{"formula": "Ga2IrRuCa", "sg": "P4/nmm", "xc": "DFT-r2SCAN", "Ga 4p electron count per atom (filled states)": 2.2, "Ga 4p-band center vs. E_F (occupied states) [eV]": -3.19}
{"formula": "YCI", "sg": "C2/m", "xc": "r2SCAN+rVV10", "Y 4d electron count per atom (filled states)": 1.9, "C 2p electron count per atom (filled states)": 3.1, "I 5p electron count per atom (filled states)": 5.3, "I 5p-band center vs. E_F (occupied states) [eV]": -3.67}
{"formula": "La2Ni4BiSb3", "sg": "P-4m2", "xc": "DFT-r2SCAN", "La 5d electron count per atom (filled states)": 2.3, "La 5d-band center vs. E_F (occupied states) [eV]": -2.65, "La 4f electron count per atom (filled states)": 0.2, "La 4f-band center vs. E_F (occupied states) [eV]": -1.67, "Ni 3d electron count per atom (filled states)": 9.0, "Ni 3d-band center vs. E_F (occupied states) [eV]": -1.80}
{"formula": "Al2Co4La3", "sg": "C2/m", "xc": "DFT-r2SCAN", "Al 3p electron count per atom (filled states)": 2.4, "Al 3p-band center vs. E_F (occupied states) [eV]": -2.37}
{"formula": "ZnNiSiO4", "sg": "Cmcm", "xc": "r2SCAN+U", "O 2p electron count per atom (filled states)": 5.2, "mean energy of the filled oxygen 2p states measured from the valence band edge [eV]": -3.32}
{"formula": "Pt2W3N", "sg": "P4132", "xc": "DFT-r2SCAN", "W 5d electron count per atom (filled states)": 4.8, "W 5d-band center vs. E_F (occupied states) [eV]": -3.48, "Pt 5d electron count per atom (filled states)": 8.8, "Pt 5d-band center vs. E_F (occupied states) [eV]": -4.44, "N 2p electron count per atom (filled states)": 4.1, "N 2p-band center vs. E_F (occupied states) [eV]": -6.71}
{"formula": "pyroxene LiGe2VO6", "xc": "r2SCAN+U", "Ge 4s electron count per atom (filled states)": 0.5, "mean energy of the filled germanium 4s states measured from the valence band edge [eV]": -9.05, "Ge 4p electron count per atom (filled states)": 1.0, "mean energy of the filled germanium 4p states measured from the valence band edge [eV]": -5.96, "V 3d electron count per atom (filled states)": 3.1, "mean energy of the filled vanadium 3d states measured from the valence band edge [eV]": -2.11}
{"formula": "LaMgZnIn2", "sg": "I-4m2", "xc": "DFT-r2SCAN", "In 5s electron count per atom (filled states)": 1.3, "In 5s-band center vs. E_F (occupied states) [eV]": -5.92, "In 5p electron count per atom (filled states)": 2.9, "In 5p-band center vs. E_F (occupied states) [eV]": -2.17}
{"formula": "CdTl2Cl2F2", "sg": "I4/mmm", "xc": "DFT-r2SCAN", "Cl 3p electron count per atom (filled states)": 5.5, "mean energy of the filled chlorine 3p states measured from the valence band edge [eV]": -1.75, "F 2p electron count per atom (filled states)": 5.7, "mean energy of the filled fluorine 2p states measured from the valence band edge [eV]": -3.02}
{"formula": "Sr3Co2CmO8", "sg": "Cm", "xc": "r2SCAN+U", "Co 3d electron count per atom (filled states)": 7.0, "Co 3d-band center vs. E_F (occupied states) [eV]": -3.76, "per-atom curium 6d orbital population (occupied states)": 1.2, "centroid of the occupied Cm 6d PDOS (E_F = 0) [eV]": -2.88, "per-atom curium 5f orbital population (occupied states)": 7.1, "centroid of the occupied Cm 5f PDOS (E_F = 0) [eV]": -1.40}
{"formula": "CsInH2P2O8", "sg": "P21/c", "xc": "DFT-r2SCAN", "H 1s electron count per atom (filled states)": 0.4, "mean energy of the filled hydrogen 1s states measured from the valence band edge [eV]": -7.37, "P 3p electron count per atom (filled states)": 1.1, "mean energy of the filled phosphorus 3p states measured from the valence band edge [eV]": -4.92, "O 2p electron count per atom (filled states)": 5.0, "mean energy of the filled oxygen 2p states measured from the valence band edge [eV]": -2.65}
{"formula": "In2Ir", "sg": "Fddd", "xc": "DFT-r2SCAN", "Ir 5d electron count per atom (filled states)": 8.1, "Ir 5d-band center vs. E_F (occupied states) [eV]": -2.56, "In 5s electron count per atom (filled states)": 1.1, "In 5s-band center vs. E_F (occupied states) [eV]": -5.73, "In 5p electron count per atom (filled states)": 1.9, "In 5p-band center vs. E_F (occupied states) [eV]": -3.79}